Simulation summary

tetragonal CaHf4Ir5 (P4/mmm, #123); r2SCAN meta-GGA; formation enthalpy -0.90 eV/atom
hexagonal LaAuGe (P-6m2, #187); r2SCAN meta-GGA; formation enthalpy -0.95 eV/atom
tetragonal Ce2NiBi4 (P-4m2, #115); r²SCAN+rVV10; formation enthalpy -0.68 eV/atom
CuCdPtO4 (Imma); r2SCAN meta-GGA; formation enthalpy -0.88 eV/atom